First-principles data

formula & symmetry & method & result \\
\hline
TiSiC$_{2}$ & R3m, rhombohedral & DFT (LDA) & modulus of rigidity (Hill average) 66.10 GPa; Hill Young's modulus E$_{H}$ 178.9 GPa; elastic tensor component C$_{11}$ 368.5 GPa; elastic tensor component C$_{12}$ 122.6 GPa; elastic tensor component C$_{13}$ 109.3 GPa \\
Hf$_{2}$Ti$_{3}$Rh & R-3m, rhombohedral & SevenNet-l3i5 (machine-learned potential) & modulus of rigidity (Hill average) 31.74 GPa; Hill Young's modulus E$_{H}$ 87.96 GPa; elastic tensor component C$_{11}$ 168.6 GPa; elastic tensor component C$_{12}$ 97.49 GPa; elastic tensor component C$_{13}$ 107.5 GPa; elastic tensor component C$_{33}$ 197.2 GPa \\
BeTe (beryllium telluride) & Cmc2$_{1}$, orthorhombic & DFT-r2SCAN & modulus of rigidity (Hill average) 42.20 GPa; Hill Young's modulus E$_{H}$ 102.4 GPa; largest normal-mode wavenumber at the simulation cell's Brillouin-zone center 520.3 1/cm; Poisson's ratio from the Hill-averaged bulk and shear moduli 0.213; longitudinal wave speed c$_{L}$ in a polycrystal 4.813 km s⁻¹; isotropic aggregate V$_{S}$ 2.906 km s⁻¹ \\
Ga$_{5}$P$_{4}$Sb & Cm, monoclinic & PET-OMAD-S (machine-learned potential) & modulus of rigidity (Hill average) 39.40 GPa; Hill Young's modulus E$_{H}$ 99.78 GPa; largest normal-mode wavenumber at the simulation cell's Brillouin-zone center 364.2 1/cm; Poisson's ratio from the Hill-averaged bulk and shear moduli 0.266; theoretical Vickers hardness (H$_{v}$, empirical model) 5.949 GPa; longitudinal wave speed c$_{L}$ in a polycrystal 5.191 km s⁻¹ \\
GePb$_{3}$ & I-42d, tetragonal & MACE-MPA-0 (machine-learned potential) & modulus of rigidity (Hill average) 6.33 GPa; Hill Young's modulus E$_{H}$ 17.71 GPa; elastic tensor component C$_{11}$ 33.85 GPa; elastic tensor component C$_{12}$ 26.35 GPa; elastic tensor component C$_{13}$ 25.93 GPa; elastic tensor component C$_{33}$ 36.18 GPa \\
TiZrSi2 & C2/m & PET-MAD-S 1.6 (machine-learned potential) & modulus of rigidity (Hill average) 38.66 GPa; Hill Young's modulus E$_{H}$ 104.2 GPa; Poisson's ratio from the Hill-averaged bulk and shear moduli 0.348; longitudinal wave speed c$_{L}$ in a polycrystal 5.779 km s⁻¹; isotropic aggregate V$_{S}$ 2.793 km s⁻¹; Debye temperature Θ$_{D}$ from the average sound velocity 368.2 K \\
CaMgSbCl & R-3m & PET-OMAD-S+D3(BJ) (machine-learned potential) & modulus of rigidity (Hill average) 24.74 GPa; Hill Young's modulus E$_{H}$ 63.01 GPa; elastic tensor component C$_{11}$ 75.42 GPa; elastic tensor component C$_{12}$ 36.04 GPa; elastic tensor component C$_{13}$ 30.47 GPa; elastic tensor component C$_{33}$ 72.36 GPa \\
La$_{3}$Y$_{3}$Mg$_{2}$InAl$_{3}$ & Imm2, orthorhombic & PET-OMat-S (machine-learned potential) & modulus of rigidity (Hill average) 28.89 GPa; Hill Young's modulus E$_{H}$ 72.04 GPa; largest normal-mode wavenumber at the simulation cell's Brillouin-zone center 220.1 1/cm; enthalpy of mixing ΔH$_{mix}$ from the F-43m end members LaYInAl and LaYMgAl -1.359 meV atom⁻¹; Poisson's ratio from the Hill-averaged bulk and shear moduli 0.247; longitudinal wave speed c$_{L}$ in a polycrystal 4.255 km s⁻¹ \\